Computed values

MACE-MPA-0 (machine-learned potential) run on Ca5Cd2 (space group C2/c) (remark: doubtful: it relaxed to a cell whose proportions differ from the given one's by over 8%) finished: bulk modulus = 20 GPa
PET-OMat-S (machine-learned potential) run on MnPd10 (space group C2/m) finished: bulk modulus = 134 GPa
PET-OMat-S (machine-learned potential) run on Ti4FeAl5 (space group P4/mmm) finished: bulk modulus = 116 GPa
MACE-MPA-0 (machine-learned potential) run on AgSmS2 (space group R-3m) finished: bulk modulus = 57 GPa
r2SCAN run on Rb2NbVS4 (space group P-6m2) finished: bulk modulus = 73 GPa
r²SCAN+rVV10 run on GePtS3Se (space group Pm) finished: bulk modulus = 44 GPa
PET-OMat-S (machine-learned potential) run on Fe2CoPt3 (space group Cmmm) finished: bulk modulus = 173 GPa
HSE06 run on yttrium platinum borocarbide (space group I4/mmm) finished: bulk modulus = 220 GPa
PBEsol run on Ga6O (space group R-3m) finished: bulk modulus = 58 GPa
PET-MAD-S 1.6 (machine-learned potential) run on RbMgNaTe2 (space group I-4m2) finished: bulk modulus = 18 GPa
r2SCAN run on Sc3Zn4 (space group I4/mmm) finished: bulk modulus = 78 GPa
PBEsol run on Pu4BiP3 (space group Pm-3m) finished: bulk modulus = 81 GPa
PBEsol run on Ag4Au5Zn (space group P2/m) finished: bulk modulus = 146 GPa
PET-OMat-S (machine-learned potential) run on Ni5Au (space group P4/mmm) finished: bulk modulus = 187 GPa
r2SCAN run on La4Ga3 (space group R-3) finished: bulk modulus = 41 GPa
PET-OMat-S (machine-learned potential) run on Hf2Ti4AgSb (space group Pm) finished: bulk modulus = 111 GPa
PET-OMat-S (machine-learned potential) run on Au2NiSn (space group P4/nmm) finished: bulk modulus = 110 GPa
PBEsol run on Ti4CoPt (space group P4/mmm) finished: bulk modulus = 167 GPa
PET-MAD-S 1.6 (machine-learned potential) run on MgSc2SnN4 (space group Pmm2) finished: bulk modulus = 145 GPa
PET-OMAD-S (machine-learned potential) run on Sc3Cu2Cd (space group P4/mmm) finished: bulk modulus = 81 GPa
PET-MAD-S 1.6 (machine-learned potential) run on SbAlB2P4 (space group P3m1) finished: bulk modulus = 66 GPa
PBEsol run on Li3NpO4 (space group Fmmm) finished: bulk modulus = 95 GPa
SevenNet-l3i5 (machine-learned potential) run on Bi2SO5 (space group P1) finished: bulk modulus = 39 GPa
vdW-DF run on elemental rubidium (space group I4/mmm) finished: bulk modulus = 7 GPa; vs experimental value: Rb (Im-3m): bulk modulus = 2.66 GPa (298 K, isothermal)